[optB88-vdW] La2LuAlO6 in P-6m2: reciprocal of the direction-averaged inverse hole effective mass = 2.142 mₑ
[DFT (PBEsol)] orthorhombic ordered AlP0.4As0.6 in #44, fixed Ga5P2As3 cell: reciprocal of the direction-averaged inverse hole effective mass = 0.394 mₑ
[DFT (PBEsol)] orthorhombic ScNbO4 in #65, fixed YNbO4 cell: reciprocal of the direction-averaged inverse hole effective mass = 2.463 mₑ
[DFT (r2SCAN)] monoclinic In2Al2S5O in #5, -1% axial strain in the [100] direction: reciprocal of the direction-averaged inverse hole effective mass = 0.688 mₑ, E(ε) − E(0) = 0.599 meV per atom, applied uniaxial stress (σ > 0 for tension) = -1.078 GPa
[DFT (PBEsol)] tetragonal ordered PbHf0.5Ti0.5O3 in #123: reciprocal of the direction-averaged inverse hole effective mass = 0.423 mₑ
[GLLB-SC] cubic CsCdBr3 (remark: doubtful): reciprocal of the direction-averaged inverse hole effective mass = 0.575 mₑ
[DFT (PBE)] rhombohedral LaAsAl2O6 in #155: reciprocal of the direction-averaged inverse hole effective mass = 1.887 mₑ
[BLYP] rhombohedral KBiO2 in #166: reciprocal of the direction-averaged inverse hole effective mass = 2.323 mₑ
[DFT (PBE)] orthorhombic GeSi2O6 in #21, +1.5% axial strain in the [010] direction (remark: doubtful): reciprocal of the direction-averaged inverse hole effective mass = 2.832 mₑ
[DFT (PBEsol)] rhombohedral ordered Sc0.6Ga0.4N in #166, fixed Sc3In2N5 cell: reciprocal of the direction-averaged inverse hole effective mass = 0.573 mₑ
[DFT (PBEsol)] Na3LiNb4O12 in C2, -0.75% biaxial strain in the (001) plane: reciprocal of the direction-averaged inverse hole effective mass = 3.185 mₑ, E(ε) − E(0) = 1.163 meV per atom, average in-plane stress (σ_xx + σ_yy)/2 (tensile > 0) = -1.885 GPa
[DFT (PBEsol)] rhombohedral MnTi2SnO6 in #146: reciprocal of the direction-averaged inverse hole effective mass = 2.240 mₑ, maximum local spin moment = 4.328 μ_B
[DFT (PBE)] trigonal La2Y2Sc2O9 in #156 (remark: doubtful): reciprocal of the direction-averaged inverse hole effective mass = 5.276 mₑ
[DFT (PBE)] orthorhombic Si2CN4 in #41, +2.4% (001) biaxial strain (remark: doubtful): reciprocal of the direction-averaged inverse hole effective mass = 1.742 mₑ
[DFT (PBEsol)] trigonal ordered MoS0.5SeTe0.5 in #156, +1.5% biaxial strain in (0001), no Poisson relaxation: reciprocal of the direction-averaged inverse hole effective mass = 0.910 mₑ
[DFT (PBEsol)] hexagonal LaYH6O6 in #174, fixed YInH6O6 cell: reciprocal of the direction-averaged inverse hole effective mass = 0.977 mₑ
[rev-vdW-DF2] CdSnO2 in P4mm, at 4.5 GPa (remark: doubtful: the gap is so narrow that the bands may be inverted): reciprocal of the direction-averaged inverse hole effective mass = 0.545 mₑ
[DFT (PBEsol)] rhombohedral ordered SrClBr0.5I0.5 in #160, +2.4% (0001) biaxial strain: reciprocal of the direction-averaged inverse hole effective mass = 1.598 mₑ, E(ε) − E(0) = 3.056 meV per atom, average in-plane stress (σ_xx + σ_yy)/2 (tensile > 0) = 0.592 GPa
[mBJ] triclinic H2ZnSO5 in #2, -2.4% (100) biaxial strain (remark: doubtful: the differences between the cells may be largely numerical noise or rounding): reciprocal of the direction-averaged inverse hole effective mass = 2.250 mₑ
[PBE+rVV10L] orthorhombic PAsO4 in #62: reciprocal of the direction-averaged inverse hole effective mass = 3.099 mₑ
[GLLB-SC] orthorhombic Sn5ZnO6 in #25, +1% axial strain in the [010] direction: reciprocal of the direction-averaged inverse hole effective mass = 0.859 mₑ
[DFT (PBEsol)] Na3CuO3 in P42/mnm, +0.75% biaxial strain in the (110) plane (remark: doubtful): reciprocal of the direction-averaged inverse hole effective mass = 8.359 mₑ
[GFN1-xTB (tight binding)] HfTi3O8 in C2/m, -0.8% uniaxial strain along [001]: reciprocal of the direction-averaged inverse hole effective mass = 0.801 mₑ, E(ε) − E(0) = 0.248 meV per atom, applied uniaxial stress (σ > 0 for tension) = -1.001 GPa
[r2SCAN+D3(BJ)-ATM] hexagonal MgS in #186, -2.25% (11-20) biaxial strain: reciprocal of the direction-averaged inverse hole effective mass = 0.730 mₑ, E(ε) − E(0) = 5.747 meV per atom, average in-plane stress (σ_xx + σ_yy)/2 (tensile > 0) = -1.730 GPa